Computed values

Compound & Symmetry & Theory & Result \\
\hline
SrNi6Ge4 & P-6m2 & r²SCAN & interband part of Im ε(ω) at a photon energy of 3 eV 11; interband part of Im ε(ω) at a photon energy of 5 eV 9.0 \\
Sc3Rh4Sb & R-3m & r²SCAN & interband part of Im ε(ω) at a photon energy of 3 eV 9.1; interband part of Im ε(ω) at a photon energy of 5 eV 15 \\
La2PtSi2 & C2/m & r²SCAN & interband part of Im ε(ω) at a photon energy of 3 eV 11; interband part of Im ε(ω) at a photon energy of 5 eV 9.2 \\
La2B3C2 & P2/m & r²SCAN & interband part of Im ε(ω) at a photon energy of 3 eV 7.2; interband part of Im ε(ω) at a photon energy of 5 eV 5.1 \\
SrAu2ZnGe & Imm2 & r²SCAN & interband part of Im ε(ω) at a photon energy of 3 eV 10; interband part of Im ε(ω) at a photon energy of 5 eV 5.0 \\
Ba2Pt4Zn5 & Fmmm & r²SCAN & interband part of Im ε(ω) at a photon energy of 3 eV 8.9; interband part of Im ε(ω) at a photon energy of 5 eV 4.9 \\
Sr2Pd2Ga & C2/c & r²SCAN & interband part of Im ε(ω) at a photon energy of 3 eV 6.4; interband part of Im ε(ω) at a photon energy of 5 eV 4.8 \\
PuAl2Si2 & Imma & r²SCAN & interband part of Im ε(ω) at a photon energy of 0.5 eV 41; interband part of Im ε(ω) at a photon energy of 0.75 eV 52; interband part of Im ε(ω) at a photon energy of 1 eV 48; interband part of Im ε(ω) at a photon energy of 1.25 eV 54; interband part of Im ε(ω) at a photon energy of 1.5 eV 47; interband part of Im ε(ω) at a photon energy of 2 eV 34 \\